Calculated properties

near-interface O vacancy with both H and F added, for a-Al$_2$O$_3$ on a-InGaZnO$_4$, 0.7 Å into the amorphous InGaZnO4 from interface 2 by r2SCAN meta-GGA (remark: one site in one model; not checked against measurements) => binding energy (positive if bound) relative to a free H atom and a free F atom (charge 0 before and after) 8.22 eV
near-interface O vacancy with both H and F added, for a-SiO$_2$ on a-InGaZnO$_4$, 1.3 Å into the amorphous InGaZnO4 from interface 1 by HISS (remark: one site in one model; not checked against measurements) => binding energy (positive if bound) relative to a free H atom and a free F atom (Fermi level at the CBM of amorphous InGaZnO4) 7.69 eV